| Formula | Space group | Theory | Result |
|---|---|---|---|
| hexagonal Zr3Nb2Si3C | P6_3/mcm | DFT (PBEsol) | PBEsol orientation-averaged coefficient of linear thermal expansion α at 300 K in the full quasiharmonic approximation 6.5 ppm/°C; magnitude ratio of negative to positive mode contributions to the CTE at 300 K (PBEsol) 0.0 % |
| tetragonal PrW4C4 | I4/m | DFT (PBEsol) | PBEsol orientation-averaged coefficient of linear thermal expansion α at 300 K in the full quasiharmonic approximation 4.3 ppm/°C; magnitude ratio of negative to positive mode contributions to the CTE at 300 K (PBEsol) 0.0 %; absolute value of the mean linear thermal expansion coefficient at 300 K (PBEsol) 4.2 ppm/°C |
| cubic LaTh | Fd-3m | DFT (PBEsol) | PBEsol orientation-averaged coefficient of linear thermal expansion α at 300 K in the full quasiharmonic approximation 11.1 ppm/°C; absolute ratio of negative- to positive-Grüneisen mode contributions to thermal expansion at 300 K (PBEsol) 2 % |
| rhombohedral La3Th5P8 | R-3m | DFT (PBEsol) | PBEsol orientation-averaged coefficient of linear thermal expansion α at 300 K in the full quasiharmonic approximation 7.5 ppm/°C; magnitude ratio of negative to positive mode contributions to the CTE at 300 K (PBEsol) 0.0 % |
| Y3Th2CoC2 | Pmmm | PBEsol, fully quasi-harmonic | PBEsol orientation-averaged coefficient of linear thermal expansion α at 300 K in the full quasiharmonic approximation 7.5 ppm/°C |
| rhombohedral TiRh5Ir4 | R-3m | DFT (PBEsol) | PBEsol orientation-averaged coefficient of linear thermal expansion α at 300 K in the full quasiharmonic approximation 7.6 ppm/°C; magnitude ratio of negative to positive mode contributions to the CTE at 300 K (PBEsol) 0.0 %; mismatch of mean αL(300–1000 K) with 8 × 10⁻⁶ K⁻¹ (DFT-PBEsol) 0.3 ppm/°C |
| hexagonal YAlSi | P-6m2 | PBEsol, fully quasi-harmonic | PBEsol orientation-averaged coefficient of linear thermal expansion α at 300 K in the full quasiharmonic approximation 11.9 ppm/°C |
| hexagonal Li2Ti3CuBi3 | P6_3/mcm | DFT (PBEsol) | PBEsol orientation-averaged coefficient of linear thermal expansion α at 300 K in the full quasiharmonic approximation 17.8 ppm/°C; magnitude ratio of negative to positive mode contributions to the CTE at 300 K (PBEsol) 0.0 %; mean linear CTE mismatch vs 21 × 10⁻⁶/K at 300 K (PBEsol) 4.7 ppm/°C |